Simulation summary

TaV2 Laves phase, in the unit cell of HfV2 by r2SCAN+SOC -> mean density of states in a window of roughly ±0.2 eV centred on EF 1.366 states/eV per atom
Bi3SbTe6 (Pm), +3% biaxial strain in the (001) plane by PBE+D3(BJ) -> unit-cell parameter a 7.778 Å, lattice parameter b 4.486 Å, unit cell dimension c 10.08 Å, calculated density 7.397 g/cm3, mean nearest-neighbour distance 3.092 Å, minimum first-shell coordination distance d_min of Sb 3.001 Å
Pb2MnSb6O18 (R3m) by PBE+U -> V/N 13.2 Å3/atom
CaMn2Sb2 (P-3m1), -1.6% isotropic strain within the (0001) plane by PBEsol -> εzz (z normal to the (0001) plane) 1.489 %
Cd2STe (R3m) by PBEsol (remark: doubtful) -> elastic constant C44 12.43 GPa, ν (Hill average) 0.366, aggregate compressional wave velocity VP 3.525 km/s, transverse sound velocity vt of the polycrystalline aggregate 1.619 km/s, θD from the mean sound velocity 176.2 K
PbSnO2S (I4mm) by PBE -> mean density of states in a window of roughly ±0.2 eV centred on EF 0.409 states/eV per atom
CsBr (Pm-3m), in the unit cell of CsI by MS2 -> electron effective mass m* 0.38 m_0
Sb4S3SeTe2, ultrathin sheet, in-plane uniaxial ε = +1.2%, ⊥ shortest lattice translation by PBE+D3(BJ) -> computed smallest direct gap 1.066 eV
Al2S3 (R-3c), +1.5% isotropic strain within the (0001) plane by PBE -> softest optical mode frequency at q = 0 (negative if unstable) 162.2 cm^-1, average high-frequency dielectric constant 7.263
NiBrI, ultrathin sheet, in the unit cell of NiClI by PBE+U (remark: doubtful) -> IP 5.58 eV
Cs2CuSbBr6 (P4/mmm) by revPBE (remark: doubtful) -> mean density of states in a window of roughly ±0.2 eV centred on EF 0.184 states/eV per atom
ZrTi3O8 (P-4m2), -1.5% uniaxial strain parallel to [110] by PBEsol -> ΔE vs. the undeformed cell 1.310 meV per atom, uniaxial stress σ (positive in tension) -2.212 GPa
Sn3Ge3N8 (R3) by PBE -> V/N 13.5 Å3/atom
fluorite-type BaCl2, +1% uniaxial strain parallel to [001] by GW (G0W0@PBE) -> computed band gap 7.77 eV
MoMn5Ir2 (Amm2) by PBEsol -> ΔHf -0.13 eV/atom
Pd3PtAl3Ge (R3), +0.8% biaxial strain in the (0001) plane by PBEsol -> V/N 14.6 Å3/atom
CdMnSeTe (I-4m2) by PBE (remark: not the ground state) -> ΔHf -0.38 eV/atom
Cu2HfGeO6 (R3), under 4 GPa by PBEsol -> unit-cell parameter a 5.039 Å, unit cell dimension c 13.83 Å, calculated density 7.768 g/cm3, mean nearest-neighbour distance 1.936 Å
CdZn3S3Se (Pm), +0.5% isotropic strain within the (001) plane by WC -> computed smallest direct gap 1.456 eV
SiGe (P-3m1) by PBE -> isotropic shear modulus μ (Hill approximation) 54.46 GPa, Young's modulus (Voigt–Reuss–Hill average) 131.1 GPa, elastic constant C11 155.2 GPa, elastic constant C12 39.53 GPa, elastic constant C13 24.32 GPa, elastic constant C33 176.5 GPa
PbGe5C6 (P3m1) by r2SCAN+D3(BJ) (remark: doubtful: it includes the strain energy of another functional's geometry) -> ΔHf 0.57 eV/atom
Nb2S3Se (P-6m2) by PBE+D3(BJ) -> ΔHf -1.08 eV/atom
ReGe2 (C2/m) by PBEsol -> smallest separation between any rhenium atom and another atom 2.551 Å
MgCdZnO3 (Cm), -1.5% biaxial strain in the (001) plane by PBE -> ΔE vs. the undeformed cell 2.856 meV per atom, half-trace of the in-plane stress tensor (compression negative) -2.115 GPa
FeO (Fm-3m), +1.5% uniaxial strain along [111] by LDA -> magnetic moment per atom 1.96 μB per atom
GaAl2BAs4 (Cm) by SevenNet-l3i5 (machine-learned potential) -> V/N 21.1 Å3/atom
Ni4GeSi3 (R3) by PBE -> mean density of states in a window of roughly ±0.2 eV centred on EF 0.364 states/eV per atom
Ti3Al3C5 (P63/mmc), +2% biaxial strain in the (0001) plane by PBE -> mean density of states in a window of roughly ±0.4 eV centred on EF 0.147 states/eV per atom
HLuO2 (Pmn21) by r2SCAN (remark: without LO-TO splitting) -> ω_max(Γ) 3071 cm^-1
InAu3O2 (Pmma), +2.25% uniaxial strain parallel to [001] by LDA -> mean density of states in a window of roughly ±0.4 eV centred on EF 0.192 states/eV per atom
Cs2PNO6 (Pm), +2% isotropic strain within the (100) plane by GLLB-SC -> computed smallest direct gap 6.072 eV
Mn2SiTeO7 (Cm), -2.4% isotropic strain within the (001) plane by PBEsol -> first-shell Si bond distance (max.) 1.853 Å, εzz (z normal to the (001) plane) 1.299 %